Computed values

Formula & Space group & Case & Theory & Remark & Result \\
\hline
clean Cu(110) surface after uptake of 11.2 Br atoms/nm² & - & 0.72 nm² cell & r2SCAN+rVV10 & a rebuilt layer, which a real surface needn't reach; from a provisional projection & mean Br-Cu ICOHP (added Br bonded to 2 Cu) -1.89 eV; mean Br-Cu bond order ICOBI (added Br bonded to 2 Cu) 0.29 \\
an isolated pair of neutral K and Tc atoms & - & lowest electronic state found, relative to the separate atoms & scalar-relativistic MP2 & not checked against measurements & interaction energy (0.3 Å apart) 5767.7 eV; interaction energy (0.35 Å apart) 3991.3 eV; interaction energy (0.4 Å apart) 2763.1 eV; interaction energy (0.45 Å apart) 1978.9 eV; interaction energy (0.5 Å apart) 1459.7 eV; interaction energy (0.6 Å apart) 843.4 eV \\
bare monoclinic HfO2(-111) & - & surface Hf atom (bonded to 6 O, and to O and C of the adsorbate; 0.9 Å below the adsorbate-free surface's top heavy atom) beside intact adsorbed CO2, coverage 0.76 per nm² & r2SCAN ΔSCF on r2SCAN+rVV10 geometries & its lab check passed, but had no case like this; its calibration, in a metal, may not carry over; less sure for a transition metal in a compound & core-level Hf 4f7/2 binding energy (from the vacuum level of the adsorbate-free surface, calibrated to one measured line) 21.87 eV \\
a-Ta2O5 with an OH site density of 4.7 sites/nm² & - & reaction O-H* + HfCpCl3 → O-HfCl3* + CpH (HfCpCl3 = trichloro(cyclopentadienyl)hafnium), 1.27 nm² cell & HSE06-D3(BJ)//r2SCAN+rVV10 & not checked against measurements; one patch of a glass that a learned potential made; other bonds change too; the slab has a lower form & reaction energy (from the separated reactants to the adsorbed products) -1.30 eV; reaction energy (from the separated reactants to the separated products) -0.76 eV; desorption energy of the gaseous product 0.54 eV \\
H-transfer step from adsorbed CH2C(CH2)O to the Ir(111) surface, CH2C(CH2)O* → CH2C(CH)O* + H* & - & - & harmonic transition-state theory on r2SCAN+rVV10//rev-vdW-DF2 & the same calculation in rev-vdW-DF2 missed its lab check on barriers & log10 of the forward rate constant in s⁻¹ (200 °C) 2.5; log10 of the forward rate constant in s⁻¹ (300 °C) 4.5; log10 of the forward rate constant in s⁻¹ (400 °C) 5.9; log10 of the backward rate constant in s⁻¹ (300 °C, per site at unit coverages) 8.1 \\
N2_i molecule in a-In-Ga-Zn-O at an In:Ga:Zn atomic ratio of 1:1:4 & - & at a site beside a void where it rests at charge 0 as an N2 molecule, with N bonded to no metal, and N bonded to no metal, Fermi level at the conduction band minimum, against N2 gas & DD-PBE0 & a learned potential made the glass; not checked against measurements; without dispersion; one site in one model & formation energy (charge 0) 1.21 eV \\
4H-silicon carbide & P6_3mc, No. 186 & nitrogen–carbon defect pair (N(C)–C(Si)), 4H polytype, charge +1, Cs symmetry, local vibrational mode: the 3rd highest of 3, mostly of atoms other than the defect's C and N, in a phonon gap & RPBE at r2SCAN's lattice & its lab check passed, but had no case like this & harmonic wavenumber 644 cm-1 \\
nitrogen substituting for oxygen in amorphous indium gallium zinc oxide (In:Ga:Zn = 2:1:1) & - & at an O site originally bonded to Ga at 1.87 Å, In at 2.05 Å, In at 2.14 Å, Fermi level at the conduction band minimum, against ½N2 and ½O2 & DFT (r2SCAN) & a learned potential made the glass; not checked against measurements, and a related check on crystals missed; one site in one model & formation energy (charge -1) 4.36 eV \\
unsupported 8-cation-layer slab model of the (01-12) surface of α-Ga2O3 (corundum, R-3c) & - & indexed on a 5.0 × 5.0 × 13.4 Å cell, with 3 H2O taken up on each face per 27 Å² cell & r2SCAN+rVV10 & the same calculation in HSE06 missed its lab check; some molecules are loosely bound and turn easily; sensitive to the arrangement of H; the k-mesh can miss a band edge & ionisation energy (from the bulk band edge, mean of both faces) 8.31 eV \\
O interstitial in amorphous In-Ga-Zn-O (In:Ga:Zn = 2:1:3) & - & at a site where it rests at charge 0 as a peroxide ion, with O bonded to Zn at 2.14 Å, In at 2.27 Å, In at 2.34 Å, and O bonded to Zn at 2.06 Å, Zn at 2.07 Å, Ga at 2.23 Å & hybrid DFT (HSE06) & a learned potential made the glass; not checked against measurements, and a related check on crystals missed; a single hole may be bound too weakly; one site in one model & transition level below conduction band (0/-1) -0.35 eV; transition level above valence band (0/-1) 2.58 eV \\
NiAl & Pm-3m & (6 -1 1) surface, unreconstructed, vicinal to Al-ended (100), second lowest-energy edge termination in PBEsol at midway chemical potentials, whose least coordinated atom is Al with 6 neighbours, stoichiometric & r2SCAN+rVV10 on rescaled PBEsol geometries & not checked against measurements & surface energy (chemical potentials midway between the pure elements' limits) 2.44 J/m² \\
step in which adsorbed CH2NC and adsorbed O react to give adsorbed CHNC and adsorbed OH on Ni(111) & - & - & optB88-vdW//rev-vdW-DF2 & not checked against measurements & reaction energy (each species adsorbed separately) 0.46 eV \\
gaseous SbFCl2 & - & name: dichlorofluoroantimony & ωB97M-V//ωB97X-D3(BJ) & - & Sb 5p share of the extra electron's orbital in the relaxed anion 78 %; Cl 3p share of the extra electron's orbital in the relaxed anion 15 %; F 2p share of the extra electron's orbital in the relaxed anion 4 %; root-mean-square radius of the extra electron's orbital in the relaxed anion 1.9 Å \\
L12 Cu3Au & - & (111) top surface, current along [10-1], single crystal with fully diffuse surfaces & r2SCAN + a Boltzmann size-effect model & not checked against measurements; its bulk resistivity comes from a calculation that missed its lab check & thin-film resistivity at 295 K (5 nm thick) 12.5 μΩ cm; thin-film resistivity at 295 K (10 nm thick) 7.86 μΩ cm; thin-film resistivity at 295 K (20 nm thick) 5.50 μΩ cm \\
HfO2 on In-terminated InP(001) & - & In atom (bonded to 2 O at 2.12 to 2.14 Å and 2 P at 2.54 to 2.57 Å; 0.6 Å into the InP from the interface) in a stack & HSE06 ΔSCF & atoms' shifts narrowly missed their lab check; one small model of the interface & core-level In 3d binding-energy shift (relative to the mean line inside the InP) 0.16 eV \\
one gold atom on an unsupported GaSe monolayer with one selenium vacancy on the upper side & - & - & r2SCAN+rVV10 & not checked against measurements; the highest hop lies on one face, not in the crossing & barrier to pass through the sheet from where it lands (from above) 3.01 eV; barrier to pass through the sheet from where it lands (from below) 0.21 eV \\
InGaZnO4 in the amorphous state & - & In atom (neighbours O at 2.07, 2.08, 2.16, 2.21 and 2.29 Å; nearest metal Zn at 3.01 Å; 4.02 Å from the defect) at an O vacancy (charge +1; the missing O was bonded to 2 In and 2 Zn; nearest metals Zn at 1.9 Å, In at 2.1 Å, In at 2.4 Å, Ga at 3.0 Å and Zn at 3.4 Å) & LAK on r2SCAN geometries & not checked against measurements; a learned potential made the glass; it may ionize in a larger cell; the isotropic part lacks core polarization; this form is never the stable one in HSE06 & isotropic ¹¹⁵In hyperfine coupling 117 MHz; principal ¹¹⁵In hyperfine value (smallest in size) 116 MHz; principal ¹¹⁵In hyperfine value (middle in size) 116 MHz; principal ¹¹⁵In hyperfine value (largest in size) 118 MHz \\
amorphous SiO2 with a surface OH concentration of 4.1 × 10¹⁴ cm⁻² & - & etch step (*O)2SiF(OH) + HF(g) + HF(g) → (*O)2SiF2 + HF(g) + H2O(g) (HF replacing OH, with a second HF as the proton's relay), at a site where one Si atom starts bonded to F at 1.59, O at 1.59, O at 1.61, O at 1.63 Å, 1.45 nm² cell & RPBE//r2SCAN+rVV10 & r2SCAN+rVV10 missed its lab check on barriers; one patch of a glass that a learned potential made; one site of one small amorphous model; the reference surface relaxed to a lower form; the surface is metastable, as it has a lower form & activation barrier (from the adsorbed state) 0.80 eV; transition-state energy (relative to the separated reactants) 0.43 eV; reverse barrier (from the adsorbed products) 0.74 eV; overall barrier (largest rise from any state to a later one, desorption included) 0.80 eV \\
α-AlF3(11-20) surface & - & ligand transfer F* + TiCl4 → Cl* + TiFCl3, which hands Cl to a top Al atom (originally bonded to 5 F), 1.39 nm² cell & RPBE//r2SCAN+rVV10 & r2SCAN+rVV10 missed its lab check on barriers; a higher saddle may lie on the way; a ligand has nearly transferred in the adsorbed state; a lower path may exist & activation barrier (from the adsorbed state) 0.75 eV \\
Si-terminated fluorite NiSi2(111) under a thin melt-quenched TiN layer & - & layer of 44 atoms per nm², mean of 2 samples, cut with its top layer 0.78 Å above the next (Ni) layer, 151 Å² surface cell & r2SCAN + Boltzmann transport & this method missed its lab check on pure metals; a learned potential made the layer; so thin a layer can crystallize, which makes the result depend on the cell & diffuseness 1 - p of electron scattering (share of drift momentum lost, 0 if specular) 0.756; added resistivity times thickness per surface of a thick film 22.91 μΩ cm nm \\
cubic IrAl & Pm-3m, No. 221 & fluorine interstitial (F(i)) & RPBE + defect scattering theory & not checked against measurements; may not be converged with the cell's size; spin-orbit coupling would change it & residual resistivity in the dilute limit 12.9 μΩ cm per at.% \\
SnO2 (P42/mnm) heavily doped with H to 1.7×10²¹ cm⁻³ (3.12% substitution of O) & - & periodic array of neutral dopants, at the undoped r2SCAN lattice, no spin-orbit coupling & DFT (r2SCAN) & the same calculation in HSE06 missed its lab check; the Fermi level is uncertain & Fermi level above the valence band edge 3.255 eV; rise of the absorption edge 1.705 eV \\
adsorbed CH3NH2 on Al-terminated θ-CuAl2(001) & - & - & rev-vdW-DF2 & - & zero-point energy change on adsorption 0.08 eV; net Bader charge on the adsorbate -0.10 e; work function change on adsorption (one adsorbate per 1.46 nm²) -0.61 eV; highest harmonic wavenumber of the adsorbate 3350 cm-1 \\
(10-10) surface of AlN with one NH2 group bound to each outermost aluminum atom and one hydrogen atom to each outermost nitrogen atom & - & F atom (no bond to the surface; accepting 3 H bonds from N) of reacted HF (split into F (with no bond to the surface) and H (on N)), coverage 1.08 per nm² & r2SCAN ΔSCF on r2SCAN+rVV10 geometries & not checked against measurements; other products may be lower & core-level F 1s binding-energy shift (relative to F bonded to H in gaseous HF) -7.49 eV; initial-state part of the F 1s shift (relative to F bonded to H in gaseous HF) -3.86 eV; final-state (screening) part of the F 1s shift (relative to F bonded to H in gaseous HF) -3.63 eV \\